Calculated properties

| compound | space group | measured | functional | formation energy per atom [eV per atom] |
|---|---|---|---|---|
| B$_{2}$O$_{3}$ | No. 145 | B2O3 (amorphous): formation enthalpy -1245.2 kJ/mol, or -2.5811 eV/atom (298 K) | hybrid DFT (HSE06) | -2.44 |
| AlRbAsH | No. 156 | - | DFT (r2SCAN) | -0.58 |
| CaSr$_{2}$BN$_{3}$ | No. 123 | - | DFT (r2SCAN) | -1.14 |
| Rb2SiF6 | P-3m1 | Rb2SiF6 (Fm-3m): formation enthalpy -2838 kJ/mol (single crystal, 298 K) | r²SCAN+rVV10 | -3.46 |
| BaNi12B6 | R-3m | - | DFT-PBE | -0.32 |
| BeLiBN$_{2}$ | No. 67 | - | r²SCAN+rVV10 | -1.10 |
| ReZnSr$_{2}$O$_{6}$ | No. 87 | - | DFT-PBE | -2.15 |
| Cd$_{3}$Sm | No. 225 | - | DFT (r2SCAN) | -0.35 |
| Zn$_{2}$LiCsSe$_{3}$ | No. 17 | - | DFT (r2SCAN) | -1.08 |
| PdFeRb$_{2}$F$_{6}$ | No. 139 | - | r²SCAN+U | -2.47 |
| MoLiF$_{5}$ | No. 85 | - | DFT (r2SCAN) | -2.85 |
| Nb$_{3}$Sr$_{2}$LiO$_{10}$ | No. 119 | - | DFT (r2SCAN) | -3.04 |
| InNaS$_{2}$ | No. 166 | - | r²SCAN+rVV10 | -1.13 |
| TbRhBi | P-62m | - | DFT (r2SCAN) | -0.85 |
| ordered Ga$_{0.5}$Al$_{1.5}$Te$_{3}$ | No. 1 | - | r²SCAN+rVV10 | -0.48 |
| Fe$_{8}$Cs$_{3}$As$_{8}$ | No. 123 | - | DFT (r2SCAN) | -0.31 |
| HgY$_{2}$ | No. 62 | - | DFT (r2SCAN) | -0.47 |
| Cd$_{2}$PtY | No. 62 | - | DFT (r2SCAN) | -0.67 |
| FeKF$_{4}$ | No. 25 | - | DFT-PBE | -2.40 |
| NbSb | No. 63 | - | DFT (r2SCAN) | -0.09 |
| Co$_{2}$Fe$_{3}$Lu | No. 191 | - | DFT-PBE | -0.10 |
| LiInS2 | Pna21 | - | r²SCAN+rVV10 | -1.12 |
| NdRhIn5 | P4/mmm | - | DFT (r2SCAN) | -0.58 |
| BiCdO3 | R3 | - | r²SCAN+D4 | -1.22 |